Task: estimate the DFT-r2SCAN result for Sr2Co12P7 [P-6].
Answer: mean Bader charge (Sr) 1.28 e, mean Bader charge (Co) 0.17 e and mean Bader charge (P) -0.66 e

Q: What does DFT-r2SCAN give for Al2PdBa2 [R-3m, rhombohedral]?
A: The mean Bader charge (Ba) is 0.72 e, the mean Bader charge (Pd) is -2.83 e and the mean Bader charge (Al) is 0.72 e.

Task: estimate the DFT-r2SCAN result for IrCoBaP2 [I-4m2, tetragonal].
Answer: mean Bader charge (Ba) 1.29 e, mean Bader charge (Co) 0.25 e, mean Bader charge (Ir) -0.52 e and mean Bader charge (P) -0.51 e

Task: estimate the DFT-r2SCAN result for Al3GaMg2 [R-3m, rhombohedral].
Answer: mean Bader charge (Mg) 1.54 e, mean Bader charge (Ga) -1.76 e and mean Bader charge (Al) -0.44 e

Q: What does r²SCAN+rVV10 give for C6H7BrClN [Pca2_1, orthorhombic]?
A: The mean Bader charge (C) is 0.06 e, the mean Bader charge (H) is 0.26 e, the mean Bader charge (N) is -1.18 e, the mean Bader charge (Br) is -0.72 e and the mean Bader charge (Cl) is -0.26 e.

Q: What does r²SCAN+rVV10 give for C24H30Cl2N2O6 [P-1, triclinic]?
A: The mean Bader charge (C) is 0.27 e, the mean Bader charge (H) is 0.14 e, the mean Bader charge (O) is -1.25 e, the mean Bader charge (N) is -1.32 e and the mean Bader charge (Cl) is -0.25 e.

Task: estimate the r²SCAN+rVV10 result for C14H8N4S6 [P-1, triclinic].
Answer: mean Bader charge (C) 0.19 e, mean Bader charge (H) 0.10 e, mean Bader charge (N) -1.26 e and mean Bader charge (S) 0.26 e

Task: estimate the r²SCAN+rVV10 result for AcNaI4 [C2/m, monoclinic].
Answer: mean Bader charge (Na) 0.87 e, mean Bader charge (Ac) 2.04 e and mean Bader charge (I) -0.73 e

Q: What does DFT-r2SCAN give for NH4ZnBP2O8 [P-1, triclinic]?
A: The mean Bader charge (N) is -1.17 e, the mean Bader charge (H) is 0.51 e, the mean Bader charge (Zn) is 1.41 e, the mean Bader charge (B) is 2.46 e, the mean Bader charge (P) is 3.89 e and the mean Bader charge (O) is -1.56 e.

Q: What does DFT-r2SCAN give for Sc4MgS5 [I4/m, tetragonal]?
A: The mean Bader charge (Mg) is 1.71 e, the mean Bader charge (Sc) is 1.63 e and the mean Bader charge (S) is -1.65 e.

Task: estimate the DFT-r2SCAN result for Cu2Pu [Imma, orthorhombic].
Answer: mean Bader charge (Pu) 1.16 e and mean Bader charge (Cu) -0.58 e

Q: What does r²SCAN+rVV10 give for C7H4N2F2 [P-1, triclinic]?
A: The mean Bader charge (C) is 0.48 e, the mean Bader charge (H) is 0.14 e, the mean Bader charge (N) is -1.27 e and the mean Bader charge (F) is -0.68 e.

Task: estimate the r²SCAN+rVV10 result for Hg2Se2Br [P-1, triclinic].
Answer: mean Bader charge (Hg) 0.48 e, mean Bader charge (Se) -0.21 e and mean Bader charge (Br) -0.55 e

Task: estimate the r²SCAN+rVV10 result for PaTl2Sb2Se6 [C2/m, monoclinic].
Answer: mean Bader charge (Tl) 0.57 e, mean Bader charge (Pa) 2.06 e, mean Bader charge (Sb) 1.06 e and mean Bader charge (Se) -0.89 e

Task: estimate the DFT-r2SCAN result for GaCuPt2Sr [I-4m2, tetragonal].
Answer: mean Bader charge (Sr) 1.44 e, mean Bader charge (Pt) -1.09 e, mean Bader charge (Cu) 0.17 e and mean Bader charge (Ga) 0.57 e

Q: What does DFT-r2SCAN give for AuNi2Sc6 [Immm, orthorhombic]?
A: The mean Bader charge (Sc) is 1.18 e, the mean Bader charge (Ni) is -2.08 e and the mean Bader charge (Au) is -2.90 e.

Q: What does DFT-r2SCAN give for PtTa2Ti2 [I4/mmm, tetragonal]?
A: The mean Bader charge (Ti) is 1.20 e, the mean Bader charge (Ta) is -0.33 e and the mean Bader charge (Pt) is -1.75 e.

Task: estimate the DFT-r2SCAN result for Nb2WFe [P4/mmm].
Answer: mean Bader charge (Nb) 0.71 e, mean Bader charge (W) -0.75 e and mean Bader charge (Fe) -0.67 e

Task: estimate the DFT-r2SCAN result for La2MgRh3Ge4 [P-4m2].
Answer: mean Bader charge (La) 1.56 e, mean Bader charge (Mg) 1.55 e, mean Bader charge (Rh) -0.97 e and mean Bader charge (Ge) -0.44 e

Task: estimate the DFT-r2SCAN result for Cu9YSi2 [I4_1/amd, tetragonal].
Answer: mean Bader charge (Y) 1.80 e, mean Bader charge (Cu) -0.20 e and mean Bader charge (Si) -0.01 e

Q: What does DFT-r2SCAN give for Ga4PbBaO8 [Imm2, orthorhombic]?
A: The mean Bader charge (Ba) is 1.67 e, the mean Bader charge (Pb) is 1.45 e, the mean Bader charge (Ga) is 1.91 e and the mean Bader charge (O) is -1.34 e.

Task: estimate the DFT-r2SCAN result for BiSn3Sc2 [I4_1/amd, tetragonal].
Answer: mean Bader charge (Sc) 1.45 e, mean Bader charge (Sn) -0.77 e and mean Bader charge (Bi) -0.59 e

Task: estimate the r²SCAN+rVV10 result for C16H19NO [P-1].
Answer: mean Bader charge (C) 0.10 e, mean Bader charge (H) 0.06 e, mean Bader charge (O) -1.25 e and mean Bader charge (N) -1.32 e

Q: What does DFT-r2SCAN give for GaYSi [Imma, orthorhombic]?
A: The mean Bader charge (Y) is 1.62 e, the mean Bader charge (Ga) is -0.71 e and the mean Bader charge (Si) is -0.91 e.